{"compound": "[Fe(CH₂N₄)(OH)(H₂O)₄]2+ cation in aqueous media", "system": "octahedral, sextet, ligand bound by 1 ring N, protonated at ring N; ligand, in any protonation state: tetrazolate", "method": "B3LYP-D4/C-PCM with no outer waters", "d(O–H) of the most positively charged hydrogen [Å]": 0.972, "zero-point vibrational energy [kJ/mol]": 422.3, "number of atoms coordinated to Fe": 6}
{"compound": "the reaction CH3C(CH3)N* → CH3C(CH2)N* + H* on Si-terminated hexagonal MoSi2(10-11)", "method": "harmonic transition-state theory on optB88-vdW//rev-vdW-DF2", "remark": "the same calculation in rev-vdW-DF2 missed its lab check on barriers", "log10 of the rate constant of the forward reaction in s⁻¹ at 200 °C": 0.9, "log10 of the rate constant of the forward reaction in s⁻¹ at 300 °C": 2.9, "log10 of the rate constant of the forward reaction in s⁻¹ at 400 °C": 4.2, "log10 k_b (s⁻¹ per site, unit coverages) at 300 °C": 3.9}
{"compound": "Ti(N(CH3)2)Cp adsorbed on Si-terminated TiSi(210) (axes b < c < a)", "method": "RPBE//rev-vdW-DF2", "remark": "the same calculation in rev-vdW-DF2 missed its lab check", "reaction energy to form it from solid titanium and gaseous CH₄, NH₃ and H₂ [eV]": 7.11}
{"compound": "Ru (0001), bare", "system": "reaction SiMe2(nOct)(NMe2) → C12H28NSi* + H* (by C-H scission; SiMe2(nOct)(NMe2) = (dimethylamino)dimethyl(octyl)silane), supercell area of 1.57 nm²", "method": "r²SCAN+rVV10", "remark": "not checked against measurements", "reaction energy with the products still adsorbed and the surface annealed, referenced to the separated reactants [eV]": -2.94}
{"compound": "amorphous indium gallium zinc oxide with an atomic ratio of In:Ga:Zn = 3:1:1", "system": "Ga atom (bonded to 4 O at 1.81 to 1.91 Å), no defects, quench #2", "method": "LAK on r²SCAN geometries", "remark": "such values missed their lab check; a learned potential made the glass", "⁷¹Ga quadrupole coupling C_Q (eQV_zz/h) [MHz]": -14.6}
{"compound": "amorphous indium gallium zinc oxide with an atomic ratio of In:Ga:Zn = 5:1:3", "system": "O atom (bonded to 3 In and 1 Zn at 1.92 to 2.27 Å), no defects, quench #1", "method": "LAK on r²SCAN geometries", "remark": "such values missed their lab check; a learned potential made the glass; the sign means little, as η is near 1", "¹⁷O quadrupole coupling C_Q (eQV_zz/h) [MHz]": -1.33}
{"compound": "corundum (Al₂O₃)", "system": "nitrogen–hydrogen defect pair (N_O–Hᵢ), most stable configuration of each charge state", "method": "HSEsol", "remark": "the pair may not be bound; not checked against measurements", "lowest eigenvalue of the elastic dipole tensor in charge state -2, with the Fermi level at the VBM (positive for lattice expansion) [eV]": -6.7, "middle of the three eigenvalues of the elastic dipole P, charge state q = -2, Fermi level pinned at the VBM, P > 0 for expansion [eV]": 24.8, "largest eigenvalue of the defect force-dipole tensor at charge -2, with the Fermi level at the valence band edge (positive when the defect expands the lattice) [eV]": 28.4}
{"compound": "2-atom Co cluster adsorbed on H-passivated Si(100)-2×1, one H bonded to every dimer atom", "system": "putative ground state, reactive adsorption included", "method": "r²SCAN+rVV10", "remark": "an atom lies within the surface; it reacts with the surface, and a lower structure may well be missing", "shortest Co-Co distance in the cluster [Å]": 2.30, "distance to the nearest surface Si atom [Å]": 2.28, "net Bader charge of the cluster [e]": -0.32, "cluster net spin magnetic moment from Hirshfeld analysis [μ_B]": 2.0, "cluster–substrate binding energy excluding the relaxation of the detached cluster (positive = bound) [eV]": 5.09}
{"compound": "electron-impact ion-pair formation from gas-phase Co(C₂H₄) giving C₂H₄⁺ + Co⁻", "method": "PBE0-D3(BJ)//ωB97X-D3(BJ)", "remark": "not checked against measurements; a ground state's spin is unsure", "reaction threshold energy from thermochemistry at 0 K [eV]": 10.12}
{"compound": "hexagonal Ti₂AlN", "space_group": "P6₃/mmc, No. 194", "system": "one H atom captured by the Ti monovacancy, H coordinated by 1 Al and 2 Ti, vacancy formation energy included, H referenced to H₂ gas and removed Ti to elemental Ti", "method": "PBEsol on rescaled r²SCAN geometries", "remark": "not checked against measurements", "solution energy without ZPE correction [eV]": 3.37, "dissolution energy with r2SCAN zero-point correction [eV]": 3.47}
{"compound": "cadmoselite (CdSe)", "system": "germanium substitutional on selenium, at the chemical-potential limit giving the lowest formation energy, Δμ(Ge) = 0 eV, Δμ(Se) = -1.45 eV (elemental references)", "method": "r²SCAN+rVV10 with HSE06 band edges", "remark": "an unsure finite-size correction; not checked against measurements", "formation energy at the VBM for charge state +4 [eV]": 0.43}
{"compound": "trigonal IrTe₂", "system": "after r2SCAN structural relaxation", "method": "hybrid DFT (HSE06)", "remark": "without dispersion, so weakly bound layers or chains may lie too far apart", "average Fermi velocity [×10⁵ m/s]": 7.45}
{"compound": "amorphous InGaZnO4 of low density (5.24 g/cm³)", "system": "In atom (bonded to 4 O; 3.42 Å from the defect) at interstitial H (charge -1; as H on metal; nearest metals In at 1.8 Å, Zn at 2.0 Å, Zn at 2.4 Å, Zn at 2.5 Å and In at 3.2 Å)", "method": "LAK on r²SCAN geometries", "remark": "such values missed their lab check, which had only other elements; a learned potential made the glass; usually not the lowest form at this charge", "indium-115 quadrupolar coupling C_Q [MHz]": 285}
{"compound": "cubic Ag", "space_group": "Fm3̄m, No. 225", "system": "type A step (close-packed edge, {100}-type riser) between (111) terraces, no reconstruction, monolayer-high, from the (557) vicinal surface with 14.1 Å wide terraces", "method": "DFT (PBEsol)", "remark": "the same calculation in r2SCAN+rVV10 missed its lab check; not converged with the slab's thickness or the k-mesh", "step energy per repeat unit along the edge [meV]": 246, "step line energy [meV/Å]": 85.8}
{"compound": "the gas-phase dissociative ionization e⁻ + TaF → Ta⁺ + F + 2 e⁻", "method": "B2GP-PLYP-D3(BJ)//ωB97X-D3(BJ)", "remark": "not checked against measurements; spin-contaminated; an atom's spin-orbit lowering may be too small", "reaction threshold energy from thermochemistry at 0 K [eV]": 13.49}
{"compound": "germanium (space group Fd-3m) with a substitutional phosphorus concentration of 1.4×10²¹ atoms/cm³ (3.12 at.%)", "system": "neutral dopants in a periodic supercell, undoped r2SCAN lattice parameters, without SOC, CBM taken at L", "method": "TASK on r²SCAN geometries", "remark": "the same calculation in HSE06 missed its lab check; the sampled k-points may miss some valleys", "electron Drude effective mass [m0]": 0.199, "bare plasma frequency ω_p [eV]": 3.08}
{"compound": "am-Ga₂O₃", "system": "Ga atom (bonded to 6 O; 3.82 Å from the defect) at an O vacancy holding one H (charge +1; as H on metal; the missing O was bonded to 4 Ga; nearest metals Ga at 1.8 Å, Ga at 2.1 Å, Ga at 2.2 Å, Ga at 2.3 Å and Ga at 3.4 Å)", "method": "DFT (r2SCAN)", "remark": "such values missed their lab check; a learned potential made the glass", "⁷¹Ga quadrupole coupling C_Q (eQV_zz/h) [MHz]": -12.3, "electric-field-gradient (EFG) asymmetry η": 0.47}
{"compound": "one Se atom on free-standing pristine monolayer h-BN", "method": "rev-vdW-DF2 on r²SCAN+rVV10 geometries", "remark": "r2SCAN+rVV10 missed the one such barrier measured; bonds of the sheet break open; the atom probably desorbs more easily than it passes; partly strain, at r2SCAN+rVV10's lattice constant", "sheet-crossing barrier E_b referenced to the landing site [eV]": 7.41}
{"compound": "amorphous indium gallium zinc oxide with an atomic ratio of In:Ga:Zn = 4:2:3", "system": "O atom (bonded to 2 Ga and 1 Zn; 1.99 Å from the defect) at interstitial H (charge -1; as a hydroxyl; nearest metals Ga at 2.4 Å, Zn at 2.5 Å, Ga at 2.8 Å, Ga at 2.9 Å and In at 3.0 Å)", "method": "LAK on r²SCAN geometries", "remark": "such values missed their lab check; a learned potential made the glass; it may ionize in a larger cell; metals trap two of the electrons, and in HSE06 such forms are almost never as stable as charge +1; includes a lasting rearrangement of the glass; the sign means little, as η is near 1", "¹⁷O quadrupole coupling C_Q (eQV_zz/h) [MHz]": -3.10}
{"compound": "monoclinic HfCl₄", "space_group": "P2/c, No. 13", "method": "optB88-vdW//rev-vdW-DF2", "remark": "not checked against measurements; has imaginary modes", "harmonic ΔG of formation from Hf(s) + Cl₂(g) at 200 °C and 1 bar Cl₂ [eV per atom]": -1.766, "harmonic ΔG of formation from Hf(s) + Cl₂(g) at 300 °C and 1 bar Cl₂ [eV per atom]": -1.706, "harmonic ΔG of formation from Hf(s) + Cl₂(g) at 400 °C and 1 bar Cl₂ [eV per atom]": -1.647}
{"compound": "reaction ZnF(OH)(g) + e⁻ → Zn(OH)⁻(g) + F(g)", "method": "r²SCAN-D4//ωB97X-D3(BJ)", "remark": "not checked against measurements", "reaction threshold energy from thermochemistry at 0 K [eV]": 3.74}
{"compound": "a-Si₃N₄ surface bearing 4.3 NH₂ groups and 4.3 NH groups per nm²", "system": "reaction BuNH2 → C4H10N* + H* (by N-H scission, opening one of the surface's Si-N bonds; BuNH2 = butylamine), supercell area of 1.16 nm²", "method": "r²SCAN+rVV10", "remark": "one patch of a glass that a learned potential made; the slab has a lower form", "Bader charge on the reacting Si atom in the transition state [e]": 3.13, "Bader charge on the reacting H atom in the transition state [e]": 0.51}
{"compound": "SiMe3Cl adsorbed on hydroxylated wurtzite ZnO(10-10), with 3.0 terminal OH, 3.0 bridging OH and 3.0 H2O per nm²", "system": "coverage 0.75 per nm², reacted: split into SiC3H10O (with OH from the surface, unbound) and Cl (on Zn), 1 Si-Cl bond opened", "method": "RPBE-D3//r²SCAN+rVV10", "remark": "not checked against measurements; other products may be lower", "adsorption energy of the reacted state relative to the gas-phase molecule (negative if exothermic) [eV]": -1.15}
{"compound": "cubic RuAl(110) surface", "space_group": "Pm3̄m, No. 221", "method": "optB88-vdW//rev-vdW-DF2", "remark": "not checked against measurements", "work function [eV]": 4.93}
{"compound": "monoclinic HfZrO₄", "space_group": "P2₁, No. 4", "system": "fluorine at an interstitial site, alloy with ordered site occupancies", "method": "hybrid DFT (HSE06)", "remark": "the guest may have taken a host atom's site", "nearest-neighbour F–Zr distance, charge state +3 [Å]": 2.21, "nearest-neighbour F–Zr distance, charge state +2 [Å]": 2.20, "nearest-neighbour F–Zr distance, charge state +1 [Å]": 2.18}
{"compound": "the first transition state in the aqueous cleavage of the Si-O bond of Si(OSiH3)F2-OSiH3 (a cluster model of SiO2) by HF", "system": "6 further explicit waters, etchant at 1 mol/L, associative path; at this point: Si-F forms", "method": "ωB97M-V/SMD//B3LYP-D4", "Si-O Wiberg bond order (bond to the leaving group)": 0.76, "q_IAO(central Si) [e]": 2.03, "IAO atomic charge on the departing O atom [e]": -1.01, "WBI(Si–F, forming)": 0.14}
{"compound": "zincblende SiGe", "system": "fluorine at an interstitial site, ordered-alloy cell, N↑ − N↓ equivalent to 0 μB with defect charge +1 and 1 μB with defect charge 0", "method": "DFT (r2SCAN)", "remark": "the same atoms are lower as another defect; one charge is never the lowest (negative U)", "configuration-coordinate difference ΔQ between the q = +1 and q = 0 equilibrium geometries [amu^½ Å]": 3.00, "largest atom displacement on changing charge state, +1/0 [Å]": 0.29}
{"compound": "Ge-I", "system": "native germanium interstitial, at the measured lattice, charge +1, spin 1/2, about Cs symmetry, nucleus: Ge with 4 Ge at 2.41 to 2.45 Å, 2.41 Å from the atom with the most spin", "method": "hybrid DFT (HSE06)", "remark": "this charge is never the stable one; the isotropic part lacks core polarization", "smallest-magnitude principal value of the ⁷³Ge hyperfine tensor [MHz]": -14.2, "principal HFCC A(⁷³Ge), intermediate in magnitude [MHz]": -14.6, "⁷³Ge principal hyperfine coupling constant (largest in magnitude) [MHz]": -22.7}
{"compound": "H/Si(001)-(2×1) with one Ga atom at the nearest like surface site not directly bonded to the active site", "system": "reaction H* + H* → H2(g) (recombinative desorption) at the two atoms of one dimer (Si-H and Si-H), no Ga–H bond, A = 2.36 nm²", "method": "r²SCAN+rVV10", "ΔZPE‡ [eV]": -0.10, "ZPE correction to the reaction energy, with separated products as the final state [eV]": -0.16}
{"compound": "layered hexagonal (held flat) Al0.75Sc0.25N with B on 4.17% of the cation sites", "system": "stress-free, one quasi-random Al34Sc12B2N48 cell", "method": "DFT (PBEsol)", "remark": "not checked against measurements", "E − E_wz [meV per formula unit]": 96.2}
{"compound": "vapor-phase oxidative addition (OA) step MoCl₄ + H₂O → MoH(OH)Cl₄", "method": "PBE0-D3(BJ)//ωB97X-D3(BJ)", "remark": "the same calculation in ωB97M-V missed its lab check on activation energies", "activation enthalpy at 298 K relative to the separated reactants on the triplet surface [kJ/mol]": 272.7}
{"compound": "isolated neutral Pd–Lu atom pair", "system": "lowest state found, referenced to the free atoms", "method": "scalar-relativistic ωB97M-V", "remark": "not checked against measurements", "pair interaction energy at an interatomic distance of 0.8 Å [eV]": 625.4, "pair interaction energy at an interatomic distance of 0.9 Å [eV]": 367.4, "pair interaction energy at an interatomic distance of 1 Å [eV]": 220.1, "pair interaction energy at an interatomic distance of 1.1 Å [eV]": 134.3, "pair interaction energy at an interatomic distance of 1.2 Å [eV]": 82.84, "pair interaction energy at an interatomic distance of 1.3 Å [eV]": 51.00}